H interstitial near the interface of a-SiO$_{2}$ and the ($\bar{2}$01) face of β-phase Ga$_{2}$O$_{3}$, 5.9 Å into the amorphous SiO2 from interface 2, bonded to 1 O at charge +1, bonded to 1 Si at charge -1
functional: hybrid DFT (HSE06)
remark: one site in one model
net spin moment of the cell at charge -1: 0.00 μB
nearest-neighbor distance of the H atom, to Si, charge state -1: 1.458 angstrom
IAO atomic charge of H for the defect in charge state -1: -0.18 e

interstitial oxygen near the interface between amorphous HfO$_{2}$ and monolayer MoS$_{2}$, 5.5 Å into the amorphous HfO2 from interface 1, bonded to 1 Hf + 1 O at charge +1, bonded to 3 Hf at charge -2
functional: HSE06+D3(BJ)
remark: one site in one model
net spin moment of the cell at charge 0: 0.00 μB
shortest interatomic distance from the O atom to a bonded neighbor, O, charge state 0: 1.437 angstrom
IAO atomic charge of O for the defect in charge state 0: -0.42 e

arsenic vacancy with 2 added hydrogen atoms near the interface of Al$_{2}$O$_{3}$ on As-terminated In$_{0.5}$Ga$_{0.5}$As(001), 1.1 Å into the In0.5Ga0.5As from interface 1, the upper As-terminated (001) face of In0.5Ga0.5As against Al2O3
functional: hybrid DFT (HSE06)
remark: one site in one model; the passivant doesn't stay bonded at the defect; its depth differs with its charge
net spin moment of the cell at charge +2: 1 μB
largest atomic Hirshfeld spin population, on Ga, charge state +2: 0.42 μB

O vacancy with added 2 H near the interface of SiO2 on Si(001) (model 3), 1.8 Å into the amorphous SiO2 from interface 1
functional: hybrid DFT (HSE06)
remark: one site in one model; its depth differs with its charge
net spin moment of the cell at charge 0: 0.00 μB

In vacancy near the heterointerface of In$_{0.5}$Ga$_{0.5}$As grown pseudomorphically on InP(001), 8.1 Å into the In0.5Ga0.5As from interface 1, at a site bonded to 4 As
functional: hybrid DFT (HSE06)
remark: one site in one model; the defect moves or rebonds away from this site
net spin moment of the cell at charge 0: 1 μB
smallest As-As interatomic distance across the vacant site (charge state 0): 2.48 angstrom
largest atomic Hirshfeld spin population, on Ga, charge state 0: 0.20 μB

a Ge vacancy near the interface of SiO2 on relaxed Si0.25Ge0.75(001), 3.3 Å into the Si0.25Ge0.75 from interface 2, at a site bonded to 3 Ge + 1 Si
functional: hybrid DFT (HSE06)
remark: one site in one model
net spin moment of the cell at charge -3: 1 μB
smallest Ge-Ge interatomic distance across the vacant site (charge state -3): 2.96 angstrom
largest atomic Hirshfeld spin population, on Ge, charge state -3: 0.18 μB

O-vacancy defect close to the Al$_{2}$O$_{3}$ (amorphous)/ZnO(11$\bar{2}$0) heterointerface, 2.3 Å into the amorphous Al2O3 from interface 2, at a site bonded to 3 Al
functional: hybrid DFT (HSE06)
remark: one site in one model
net spin moment of the cell at charge +2: 0.00 μB
smallest Al-Al interatomic distance across the vacant site (charge state +2): 3.27 angstrom

N dangling bond plus added H (two Si back-bonds) near the Si$_{3}$N$_{4}$/GaN polar-face interfaces, 2.7 Å into the amorphous Si3N4 from interface 1, the Ga face, (0001), of GaN against Si3N4
functional: hybrid DFT (HSE06)
remark: one site in one model
net spin moment of the cell at charge 0: 0.00 μB

an N vacancy with added H near the interface of pseudomorphic Al0.25Ga0.75N on GaN(0001), 1.0 Å into the Al0.25Ga0.75N from interface 1, the Ga face, (0001), of GaN against Al0.25Ga0.75N
functional: hybrid DFT (HSE06)
remark: one site in one model; the passivant doesn't stay bonded at the defect; its depth differs with its charge
net spin moment of the cell at charge +4: 0.00 μB
nearest-neighbor distance of the H atom, to N, charge state +4: 1.020 angstrom
IAO atomic charge of H for the defect in charge state +4: 0.27 e

H interstitial (H_i) near the interface, o-Hf$_{0.5}$Zr$_{0.5}$O$_{2}$(100) on a-Al$_{2}$O$_{3}$, 0.2 Å into the orthorhombic Hf0.5Zr0.5O2 from interface 2, bonded to 1 O at charge +1, bonded to 1 Al at charge -1
functional: hybrid DFT (HSE06)
remark: one site in one model
net spin moment of the cell at charge +1: 0.00 μB
nearest-neighbor distance of the H atom, to O, charge state +1: 0.992 angstrom
IAO atomic charge of H for the defect in charge state +1: 0.36 e

an In vacancy near the interface of Al2O3 on In-terminated InP(001), 9.4 Å into the InP from interface 2, the lower cation-terminated (001) face of InP against Al2O3, at a site bonded to 4 P
functional: hybrid DFT (HSE06)
remark: one site in one model; the defect moves or rebonds away from this site
net spin moment of the cell at charge +1: 0.00 μB
smallest P-P interatomic distance across the vacant site (charge state +1): 2.26 angstrom

Zn-on-Si substitutional defect near the amorphous SiO$_{2}$/amorphous InGaZnO$_{4}$ heterointerface, 1.0 Å into the amorphous SiO2 from interface 1, at a site bonded to 4 O
functional: hybrid DFT (HSE06)
remark: one site in one model
net spin moment of the cell at charge -2: 0.00 μB
nearest-neighbor distance of the Zn atom, to O, charge state -2: 1.847 angstrom
IAO atomic charge of Zn for the defect in charge state -2: 1.51 e

Ga on Al's site near the interface of Al2O3 on Al0.25Ga0.75N(0001), 1.2 Å into the amorphous Al2O3 from interface 2, the N face, (000-1), of Al0.25Ga0.75N against Al2O3, at a site bonded to 1 N + 4 O
functional: hybrid DFT (HSE06)
remark: one site in one model
net spin moment of the cell at charge 0: 0.00 μB
nearest-neighbor distance of the Ga atom, to O, charge state 0: 1.910 angstrom
IAO atomic charge of Ga for the defect in charge state 0: 1.08 e

interstitial H near SiO$_{2}$-covered polar faces of Al$_{0.25}$Ga$_{0.75}$N, 1.5 Å into the amorphous SiO2 from interface 1, the metal face, (0001), of Al0.25Ga0.75N against SiO2, bonded to 1 O at charge +1, bonded to 1 Ga at charge -1
functional: hybrid DFT (HSE06)
remark: one site in one model; the H stays a proton, with its electrons on the stack's own atoms
net spin moment of the cell at charge 0: 1 μB
nearest-neighbor distance of the H atom, to O, charge state 0: 0.965 angstrom
IAO atomic charge of H for the defect in charge state 0: 0.44 e
largest atomic Hirshfeld spin population, on Ga, charge state 0: 0.53 μB

interstitial Y atom in a-SiOₓ (x = 1.5), charge +3, mean over cells' lowest sites
functional: DFT (r2SCAN)
remark: the glass is a bond-switching model
N↑ − N↓: 0.0 μB

one P guest atom on free-standing monolayer 1H-MoS$_{2}$ in which one S of the top face is swapped for O, at the transition state for passing through
functional: HSE06-D3(BJ) on r2SCAN+rVV10 geometries
remark: bonds of the sheet break open
total m$_{spin}$: 1 μB
computed Γ-point band gap (81-atom sheet supercell): 0.71 eV